DFT results

HgBiAs (space group P3m1), interstitial H atom by r²SCAN+rVV10 -> binding energy for single-H insertion -0.64 eV, ΔV_rel(H_i) 6.7 Å3, change in total cell magnetisation on addition of one hydrogen atom 0.00 Bohr magnetons
Mg2Ag5Sn (space group Pbam), interstitial H atom by DFT (r2SCAN) -> binding energy for single-H insertion -0.72 eV, ΔV_rel(H_i) 3.9 Å3, change in total cell magnetisation on addition of one hydrogen atom 0.00 Bohr magnetons